{"compound": "cobalt metal", "space_group": "P6_3/mmc", "system": "unsupported 1.19-nm-thick nanosheet with (0001) faces, made, 6 atomic layers, with 9.6 H atoms/nm² adsorbed in an ordered layer on the top face", "method": "RPBE on rescaled PBEsol geometries", "remark": "not checked against measurements", "hydrogen adsorption energy ΔE_ads per adatom (referenced to ½ H2, negative if favorable, without zero-point correction) [eV]": -0.36}
{"compound": "the reaction Ru(acac)2(CO)2* → Ru(acac)(CO)2* + acac* on Ru(10-15) precovered with 1.2 acac per nm²", "system": "1.69 nm² cell, acac: acetylacetonate", "method": "optB88-vdW//rev-vdW-DF2", "remark": "the same calculation in rev-vdW-DF2 missed its lab check on clean surfaces' barriers; DFT didn't follow the whole path", "forward barrier Ea,fwd, referenced to the adsorbed reactant [eV]": 0.51, "TS energy vs. gas-phase reactant [eV]": -2.49}
{"compound": "isolated slab with 8 metal-atom layers built from bulk non-polar Pbcn HfO2 in the (011) orientation", "system": "indexed on a 4.9 × 5.7 × 5.2 Å cell, with 2 H2O taken up on each face per 38 Å² cell", "method": "r²SCAN+rVV10", "remark": "not checked against measurements; sensitive to the arrangement of H", "Δd_1,2/d_bulk (cation layers counted from the higher-vacuum-level face) [%]": -3.1, "Δd_2,3/d_bulk (cation layers counted from the higher-vacuum-level face) [%]": 0.5, "Δd_3,4/d_bulk (cation layers counted from the higher-vacuum-level face) [%]": 0.7, "Δd_4,5/d_bulk (cation layers counted from the higher-vacuum-level face) [%]": -0.5, "Δd_5,6/d_bulk (cation layers counted from the higher-vacuum-level face) [%]": 0.7, "Δd_6,7/d_bulk (cation layers counted from the higher-vacuum-level face) [%]": 0.5}
{"compound": "wurtzite aluminium nitride", "space_group": "P6_3mc", "system": "boron–boron defect pair (B_Al–B_Al), charge -1, spin 1/2, about C1 symmetry, nucleus: Al with 4 N at 1.90 to 1.96 Å, 3.06 Å from the atom with the most spin", "method": "PBEsol on HSE06 geometries", "remark": "this charge is never the stable one; the isotropic part lacks core polarization", "²⁷Al Fermi contact coupling A_iso [MHz]": 35.9, "axial part b of the aluminum-27 hyperfine interaction (A∥ = A_iso + 2b) [MHz]": 1.70}
{"compound": "α-cristobalite SiO2(101) with 4.9 single silanols per nm²", "system": "reaction O-Pd(acac)* + HCOOH → O-Pd(O2CH)* + Hacac (co-reactant's ligand exchange; following O-H* + Pd(acac)2 → O-Pd(acac)* + Hacac; the grafted Pd is bonded to one O and one OH of the surface), 1.63 nm² cell", "method": "transition-state theory on HSE06-D3(BJ)//r²SCAN+rVV10", "remark": "r2SCAN+rVV10 missed its lab check on barriers; the products lie above the transition state", "common logarithm of the rate coefficient in s⁻¹ for reaction from the adsorbed state at T = 300 °C": 1.3, "common logarithm of the rate coefficient in s⁻¹ for reaction from the adsorbed state at T = 400 °C": 3.0}
{"compound": "Si-Si bond cleavage in SiF3-SiH2F (a cluster model of silicon) by OH⁻ in aqueous solution", "system": "3 further explicit waters, etchant at 1 mol/L, associative path", "method": "r²SCAN-D4/SMD//B3LYP-D4", "remark": "this method missed its lab check; no saddle was found, so a constrained structure stands in for it", "first transition-state free energy referenced to the reactants at infinite separation (silicon–oxygen bond formation, 25 °C) [kJ/mol]": 28.0}
{"compound": "Al substituting for Ta at the (11-21) twin boundary in WC-type TaN", "system": "substituting on the most compressed Ta site, one solute atom per 0.66 nm²", "method": "r2SCAN", "remark": "not checked against measurements", "impurity segregation energy with respect to a substitutional lattice site in bulk TaN (negative if bound) [eV]": 0.12}
{"compound": "gallium aluminum antimonide (GaAlSb2)", "space_group": "P-4m2", "system": "interstitial palladium (Pd_i), an ordered alloy", "method": "HSE06", "remark": "a lower state may be missing; this method missed its lab check", "only stable charge state [e]": 0.00}
{"compound": "reaction Rh(hfac)(CO)2(g) + 5/4 HCHO(g) → Rh(s) + 2 CF3CHO(g) + 1/2 C2H2(g) + 13/4 CO(g) + 1/4 H2(g)", "system": "hfac: hexafluoroacetylacetonate", "method": "rev-vdW-DF2", "remark": "this method missed its lab check, putting depositions too far uphill", "electronic contribution to the reaction energy [eV]": 3.78, "Gibbs free energy of reaction at 200 °C and 1 bar partial pressure of each gas [eV]": 0.54, "Gibbs free energy of reaction at 300 °C and 1 bar partial pressure of each gas [eV]": -0.07, "Gibbs free energy of reaction at 400 °C and 1 bar partial pressure of each gas [eV]": -0.67}
{"compound": "non-crystalline Ga-Zn oxide of metal composition Ga:Zn = 2:1", "system": "O atom (bonded to 1 Ga and 3 Zn; 3.69 Å from the defect) at an O vacancy holding one H (charge +1; as H on metal; the missing O was bonded to 2 Ga and 1 Zn; nearest metals Ga at 2.1 Å, Zn at 2.4 Å, Ga at 2.5 Å, Ga at 2.6 Å and Zn at 3.2 Å)", "method": "r2SCAN", "remark": "such values missed their lab check; a learned potential made the glass", "C_Q (e²qQ/h) of ¹⁷O [MHz]": -1.38, "asymmetry parameter η of the electric field gradient tensor": 0.66}
{"compound": "perovskite phase of NaTaO3", "system": "(110) film at +2% biaxial strain, space group Pna21, pseudocubic axes a ≤ b", "method": "r²SCAN+rVV10", "remark": "this method missed its lab check; functionals disagree on how polar it is; the cell is polar, so this may be a frozen ferroelectric's response; its force constants are noisier than usual; r2SCAN+rVV10 missed a lab check of how strain shifts anatase's soft mode; the soft mode is very sensitive to the pseudopotentials", "soft TO mode frequency for E ∥ a [1/cm]": 100, "frequency of the soft mode polarized along b [1/cm]": 100, "wavenumber of the soft transverse optical phonon polarised along c [1/cm]": 64, "fraction of the a-axis ionic permittivity due to the soft mode": 0.43, "fractional soft-mode contribution to ε_ion along b": 0.43, "soft-mode share of the c-axis lattice permittivity": 0.25}
{"compound": "clean (110) surface of tungsten", "system": "C atom (bonded to 2 H, C and Si) of intact adsorbed Si(nPr)Cl3, coverage 0.88 per nm²", "method": "r²SCAN ΔSCF on r²SCAN+rVV10 geometries", "remark": "its lab check passed, but had no case like this; at best metastable, as a reacted form is lower", "C 1s BE (vs. EF, one-point calibration to experiment) [eV]": 284.72}
{"compound": "H at an interstitial site in amorphous InGaZnO4 formed by cooling at 270 K/ps", "system": "mean over samples, Fermi level at the conduction band minimum, against ½H2", "method": "HSE06", "remark": "a learned potential made the glass; the activation energy is too high, to judge by measurements", "formation energy of the most stable site plus percolation barrier for migration, charge +1 [eV]": 0.22}
{"compound": "zinc-blende GaAs", "space_group": "F-43m", "system": "Cu on Ga's site next to interstitial H, charge -1, atom: As with 1 H at 1.54 Å and 3 Ga at 2.45 Å, 1.5 Å from the defect", "method": "PBEsol ΔSCF on r²SCAN geometries", "remark": "such values missed their lab check; one k-point can split like atoms by about 0.3 eV", "As 3d BE shift vs. pristine crystal [eV]": 0.05}
{"compound": "monoclinic ZrO2", "space_group": "P21/c", "system": "Pt on Zr's site, charge -1, spin 1/2, about C1 symmetry, nucleus: O with 1 Pt at 2.15 Å and 3 Zr at 2.16 to 2.39 Å, 2.15 Å from the atom with the most spin", "method": "HSE06", "remark": "this charge is never the stable one", "¹⁷O A-tensor eigenvalue of smallest magnitude [MHz]": -8.17, "¹⁷O A-tensor eigenvalue of intermediate magnitude [MHz]": -8.30, "largest-magnitude principal value of the ¹⁷O hyperfine tensor [MHz]": -14.6, "core-polarization contribution to the ¹⁷O isotropic hyperfine coupling constant [MHz]": 1.10}
{"compound": "clean (101) face of TiO2 in the anatase structure", "system": "C atom (bonded to H and 2 C; one of 4 alike) of intact adsorbed benzotriazole, coverage 0.86 per nm²", "method": "r²SCAN+rVV10", "C-H bond distance [Å]": 1.08, "min. C-C bond distance [Å]": 1.38, "largest bond length d(C–C) [Å]": 1.40, "z coordinate relative to the highest non-hydrogen atom of the slab without adsorbate [Å]": 4.4}
{"compound": "activated complex in the gas-phase protolytic reaction between W(OH)3Br2 and H2O that yields W(OH)4Br and HBr", "system": "doublet path, step 2 of 2", "method": "ωB97X-D3(BJ)", "modulus of the imaginary frequency ω‡ [1/cm]": 302, "total Hirshfeld charge of the reactant 1 fragment [e]": -0.01, "net spin population (α − β) on the first reactant moiety": 0.97}
{"compound": "HfN", "space_group": "Fm-3m", "system": "Ge migration by the interstitial mechanism", "method": "PBEsol on r²SCAN geometries", "remark": "not checked against measurements", "migration energy for three-dimensional diffusion [eV]": 3.35, "transition-state solution energy of Ge, highest saddle, vs. elemental bulk Ge [eV]": 12.03}
{"compound": "interstitial H near the interface of Al2O3 on cation-terminated In0.5Ga0.5As(001)", "system": "5.1 Å into the amorphous Al2O3 from interface 1, the upper cation-terminated (001) face of In0.5Ga0.5As against Al2O3, bonded to 1 O at charge +1, bonded to 2 Al at charge -1", "method": "HSE06", "remark": "one site in one model; shallow levels aren't counted; includes a wider rearrangement of the stack", "charge state stable throughout the band gap of In0.5Ga0.5As [e]": 1}
{"compound": "amorphous In-Ga-Zn oxide (In:Ga:Zn = 4:2:3)", "system": "O atom (bonded to 1 Ga and 2 Zn; 3.49 Å from the defect) at an O vacancy (charge 0; the missing O was bonded to 1 In, 1 Ga and 1 Zn; nearest metals Ga at 1.7 Å, Zn at 1.9 Å, In at 2.4 Å, Zn at 3.0 Å and Zn at 3.5 Å)", "method": "HSE06 on r²SCAN geometries", "remark": "such values missed their lab check; a learned potential made the glass", "C_Q (e²qQ/h) of ¹⁷O [MHz]": 3.61}
{"compound": "bulkward diffusion of C at C54-phase TiSi2(131) (Si/Ti termination)", "system": "axes a < b < c, 1.4 C atoms/nm², from its most stable site on the surface to that up to 2.15 Å deep", "method": "RPBE on rescaled rev-vdW-DF2 geometries", "remark": "not checked against measurements; the highest saddle may be that of a move along the surface; the saddle leads to a state with a displaced host atom", "overall electronic energy barrier (w/o ZPVE) [eV]": 0.63}
{"compound": "wurtzite AlN doped with Zr (6.25% of cation sites), charge-compensated by cation vacancies (2.08% of cation sites)", "system": "(0001) film at +2% biaxial strain, one quasi-random Al44Zr3N48 cell, lowest unconstrained path found for polarization reversal in 48 formula units", "method": "r²SCAN+rVV10", "VTS per cation [Å^3]": 21.82, "c/a ratio in the transition-state geometry": 1.521, "calculated VBM–CBM gap (at the transition state) [eV]": 2.74}
{"compound": "Ge dangling bond (backed by two O and one Ge) with added OH near the interface of GeO2 on Ge(001) (model 2)", "system": "1.2 Å into the amorphous GeO2 from interface 1", "method": "HSE06", "remark": "one site in one model; the site was built around H, so may be tight; a lower structure may be missing; not checked against measurements", "passivation energy relative to molecular O2 and H2, EF at Ge mid-gap, negative when exothermic [eV]": -3.53, "H2O passivation energy E_pass with 1/2 H2 evolved (EF = Ev + Eg/2 of Ge, exothermic if negative) [eV]": -0.92}
{"compound": "intermetallic Ru2Al3", "space_group": "I4/mmm", "system": "ruthenium-site silver (Ag_Ru)", "method": "optB86b-vdW on r²SCAN geometries", "remark": "not checked against measurements", "Ag impurity formation energy, referenced to bulk Ag and bulk Ru [eV]": 1.41}
{"compound": "a-Ga2O3", "system": "O atom (bonded to 3 Ga at 1.83 to 1.89 Å), defect-free, quenched sample 5", "method": "r2SCAN", "remark": "such values missed their lab check; a learned potential made the glass", "C_Q (e²qQ/h) of ¹⁷O [MHz]": 4.29, "asymmetry parameter η of the electric field gradient tensor": 0.16}
{"compound": "surface reaction Si2Cl6* → SiCl2SiCl3* + Cl* over IrSi(011), Si-terminated, axes b < a < c, with a preadsorbed P density of 10.2 per nm²", "system": "1.57 nm² cell", "method": "harmonic transition-state theory on optB88-vdW//rev-vdW-DF2", "remark": "the same calculation in rev-vdW-DF2 missed its lab check on clean surfaces' barriers; the saddle has no imaginary mode on a rigid slab; DFT didn't follow the whole path", "log₁₀ of the forward rate constant kf (s⁻¹) at 200 °C": 5.5, "log₁₀ of the forward rate constant kf (s⁻¹) at 300 °C": 6.7, "log₁₀ of the forward rate constant kf (s⁻¹) at 400 °C": 7.6, "common logarithm of the reaction probability per molecule striking the surface from the gas at 300 °C": -4.4}
{"compound": "hafnium zirconate", "space_group": "Pc", "system": "silicon–nitrogen defect pair (Si_Hf–N_O), polar orthorhombic phase, Hf and Zr in alternate (001) planes, charge -1, at a 4-fold site of O, C1 symmetry, local vibrational mode: the highest of 3, mainly a stretch of Si-N", "method": "PBEsol at r²SCAN's lattice", "remark": "its lab check passed, but had no case like this", "harmonic frequency [1/cm]": 976}
{"compound": "diffusion of the pair of substitutional Ru and a vacancy on Rh sites along the Σ3 (112)[1-10] symmetric tilt grain boundary in CsCl-type RhAl", "method": "r2SCAN", "remark": "not checked against measurements", "segregation energy relative to the same defect in bulk RhAl (negative = favourable) [eV]": -0.07}
{"compound": "reactant complex of the gas-phase ligand exchange TaH3Cp2 + Zn(C2H5)2 → TaH2(C2H5)Cp2 + ZnH(C2H5)", "system": "singlet", "method": "ωB97M-V//ωB97X-D3(BJ)", "remark": "not checked against measurements", "relative enthalpy ΔH at 298 K (isolated reactants taken as zero) [kJ/mol]": -49.3}
{"compound": "amorphous In-Ga-Zn oxide (In:Ga:Zn = 2:3:1)", "system": "O atom (bonded to 2 In and 1 Ga; 3.10 Å from the defect) at an O vacancy (charge 0; the missing O was bonded to 2 In and 2 Ga; nearest metals In at 1.9 Å, Ga at 1.9 Å, Ga at 2.4 Å, In at 2.4 Å and In at 3.6 Å)", "method": "HSE06 on r²SCAN geometries", "remark": "such values missed their lab check; a learned potential made the glass", "C_Q (e²qQ/h) of ¹⁷O [MHz]": 5.44}
{"compound": "fourth first-order saddle point for hydrolytic rupture of the Si-N bond of the Si(NH2)2F-N(SiH3)2 cluster (a model of silicon nitride), assisted by NH3, in aqueous solution", "system": "3 further explicit waters, etchant at 1 mol/L, associative path; at this point: H transfer", "method": "B3LYP-D4/C-PCM", "distance between the central Si and the leaving N [Å]": 1.756, "modulus of the imaginary frequency ωi [1/cm]": 970}
{"compound": "gas-phase dissociation NbPhF4⁺ → NbF4 + Ph⁺", "method": "ωB97M-V//ωB97X-D3(BJ)", "remark": "not checked against measurements", "dissociation energy at 0 K [eV]": 1.62}